Computed values

Within a learned potential, amorphous 63.4SiO2·22Ta2O5·14.6SrO is found to have a volumetric mass density of 4.408 g/cm^3, a total atomic number density of 65.91 atoms/nm³ and a mean cation coordination number of 4.898.

Within r2SCAN+rVV10, amorphous 47.1In2O3·30.9SiO2·22.1WO3 (remark: a learned potential made the glass) is found to have a volumetric mass density of 6.158 g/cm^3, a Young's modulus of 90.7 GPa, a mean cation coordination number of 5.27, a mean bond length of 2.028 Å and a formation energy per atom (E_form) of -2.15 eV per atom.

Within r²SCAN, amorphous Co70Zr13P17 (remark: a learned potential made the glass) is found to have a volumetric mass density of 7.875 g/cm^3, an average atomic coordination of 12.0, a mean bond length of 2.591 Å and a formation energy per atom (E_form) of -0.260 eV per atom.

amorphous Si79B21 oxynitride with 33% N was studied in r2SCAN+rVV10 (remark: a learned potential made the glass), where its volumetric mass density equals 2.404 g/cm^3, its Young's modulus equals 109 GPa, its mean cation coordination number equals 3.74, its mean bond length equals 1.626 Å and its formation energy per atom (E_form) equals -2.17 eV per atom.